{"compound": "Mg8Pd2Ag4SnSi", "space_group": "C2/m, No. 12", "method": "DFT (PBEsol)", "mean bond length at the Sn site for 14-fold coordination [Å]": 3.102, "mean bond length at the Si site for 14-fold coordination [Å]": 3.052}